{"formula": "strontium ytterbium rhodium oxide (Sr3YbRhO6)", "sg": "R-3c, rhombohedral", "case": "at a temperature of 300 K", "xc": "r2SCAN", "50% quantile of the κL-weighted phonon frequency distribution [cm-1]": 65, "90% quantile of the κL-weighted phonon frequency distribution [cm-1]": 158}
{"formula": "Ba5TeSe4", "sg": "Immm, orthorhombic", "case": "at a temperature of 600 K", "xc": "r²SCAN+rVV10", "50% quantile of the κL-weighted phonon frequency distribution [cm-1]": 44, "90% quantile of the κL-weighted phonon frequency distribution [cm-1]": 86}
{"formula": "ruthenium silicide (Ru4Si3)", "sg": "Pnma, orthorhombic", "case": "at a temperature of 300 K", "xc": "r2SCAN", "50% quantile of the κL-weighted phonon frequency distribution [cm-1]": 73, "90% quantile of the κL-weighted phonon frequency distribution [cm-1]": 182}
{"formula": "Mo2TeSe3", "sg": "P-6m2, hexagonal", "case": "at a temperature of 600 K", "xc": "r²SCAN+rVV10", "50% quantile of the κL-weighted phonon frequency distribution [cm-1]": 65, "90% quantile of the κL-weighted phonon frequency distribution [cm-1]": 120}
{"formula": "strontium magnesium sulfide (SrMg2S3)", "sg": "P-3m1, trigonal", "case": "at a temperature of 300 K", "xc": "r2SCAN", "50% quantile of the κL-weighted phonon frequency distribution [cm-1]": 91, "90% quantile of the κL-weighted phonon frequency distribution [cm-1]": 221}
{"formula": "lanthanum vanadium oxide (La3VO6)", "sg": "Cmc21, orthorhombic", "case": "at a temperature of 300 K", "xc": "r²SCAN+U", "50% quantile of the κL-weighted phonon frequency distribution [cm-1]": 46, "90% quantile of the κL-weighted phonon frequency distribution [cm-1]": 147}
{"formula": "TaON", "sg": "C2/m, monoclinic", "case": "at a temperature of 300 K", "xc": "r2SCAN", "50% quantile of the κL-weighted phonon frequency distribution [cm-1]": 58, "90% quantile of the κL-weighted phonon frequency distribution [cm-1]": 223}
{"formula": "copper oxide (Cu2O3)", "sg": "R-3c, rhombohedral", "case": "at a temperature of 600 K", "xc": "r2SCAN", "50% quantile of the κL-weighted phonon frequency distribution [cm-1]": 102, "90% quantile of the κL-weighted phonon frequency distribution [cm-1]": 242}
{"formula": "Ba6Te5Se", "sg": "C2/m", "case": "at 600 K", "xc": "r²SCAN+rVV10", "50% quantile of the κL-weighted phonon frequency distribution [cm-1]": 41, "90% quantile of the κL-weighted phonon frequency distribution [cm-1]": 77}
{"formula": "BaGeSiS4", "sg": "P21/m, monoclinic", "case": "at a temperature of 600 K", "xc": "r²SCAN+rVV10", "50% quantile of the κL-weighted phonon frequency distribution [cm-1]": 33, "90% quantile of the κL-weighted phonon frequency distribution [cm-1]": 132}
{"formula": "GaInZnSe3S", "sg": "P1, triclinic", "case": "at a temperature of 300 K", "xc": "r²SCAN+rVV10", "50% quantile of the κL-weighted phonon frequency distribution [cm-1]": 37, "90% quantile of the κL-weighted phonon frequency distribution [cm-1]": 64}
{"formula": "LaVP2O8", "sg": "C2, monoclinic", "case": "at a temperature of 300 K", "xc": "r²SCAN+U", "50% quantile of the κL-weighted phonon frequency distribution [cm-1]": 67, "90% quantile of the κL-weighted phonon frequency distribution [cm-1]": 341}
{"formula": "cadmium zinc oxide (Cd3ZnO4)", "sg": "P-43m, cubic", "case": "at a temperature of 300 K", "xc": "r2SCAN", "50% quantile of the κL-weighted phonon frequency distribution [cm-1]": 52, "90% quantile of the κL-weighted phonon frequency distribution [cm-1]": 107}
{"formula": "In2CoGeO6", "sg": "R3, rhombohedral", "case": "at a temperature of 600 K", "xc": "r²SCAN+U", "50% quantile of the κL-weighted phonon frequency distribution [cm-1]": 61, "90% quantile of the κL-weighted phonon frequency distribution [cm-1]": 155}
{"formula": "Cs3V2Cl9", "sg": "P63/mmc", "case": "at 300 K", "xc": "r²SCAN+U+rVV10", "50% quantile of the κL-weighted phonon frequency distribution [cm-1]": 24, "90% quantile of the κL-weighted phonon frequency distribution [cm-1]": 60}
{"formula": "scandium gold germanide (ScAuGe)", "sg": "F-43m, cubic", "case": "at a temperature of 300 K", "xc": "r2SCAN", "50% quantile of the κL-weighted phonon frequency distribution [cm-1]": 43, "90% quantile of the κL-weighted phonon frequency distribution [cm-1]": 68}
{"formula": "calcium aluminum phosphide (Ca3AlP3)", "sg": "Cmce, orthorhombic", "case": "at a temperature of 300 K", "xc": "r2SCAN", "50% quantile of the κL-weighted phonon frequency distribution [cm-1]": 53, "90% quantile of the κL-weighted phonon frequency distribution [cm-1]": 149}
{"formula": "L-SbOF", "sg": "Pnma, orthorhombic", "case": "at a temperature of 300 K", "xc": "r²SCAN+rVV10", "50% quantile of the κL-weighted phonon frequency distribution [cm-1]": 67, "90% quantile of the κL-weighted phonon frequency distribution [cm-1]": 427}
{"formula": "LiSrFeF6", "sg": "P21/c", "case": "at 300 K", "xc": "r²SCAN+U", "50% quantile of the κL-weighted phonon frequency distribution [cm-1]": 45, "90% quantile of the κL-weighted phonon frequency distribution [cm-1]": 114}
{"formula": "bismuth indium selenide (BiInSe3)", "sg": "R3m, rhombohedral", "case": "at a temperature of 300 K", "xc": "r²SCAN+rVV10", "50% quantile of the κL-weighted phonon frequency distribution [cm-1]": 30, "90% quantile of the κL-weighted phonon frequency distribution [cm-1]": 93}
{"formula": "Ni4Hf3Sb2As2", "sg": "I-42m, tetragonal", "case": "at a temperature of 300 K", "xc": "r2SCAN", "50% quantile of the κL-weighted phonon frequency distribution [cm-1]": 50, "90% quantile of the κL-weighted phonon frequency distribution [cm-1]": 109}
{"formula": "lithium palladium oxide (Li2PdO2)", "sg": "Immm, orthorhombic", "case": "at a temperature of 300 K", "xc": "r2SCAN", "50% quantile of the κL-weighted phonon frequency distribution [cm-1]": 91, "90% quantile of the κL-weighted phonon frequency distribution [cm-1]": 221}
{"formula": "barium tungsten sulfide (Ba2WS5)", "sg": "I4mm, tetragonal", "case": "at a temperature of 300 K", "xc": "r²SCAN+rVV10", "50% quantile of the κL-weighted phonon frequency distribution [cm-1]": 33, "90% quantile of the κL-weighted phonon frequency distribution [cm-1]": 94}
{"formula": "AgGa5Se4S4", "sg": "P-42m", "case": "at 300 K", "xc": "r2SCAN", "50% quantile of the κL-weighted phonon frequency distribution [cm-1]": 35, "90% quantile of the κL-weighted phonon frequency distribution [cm-1]": 97}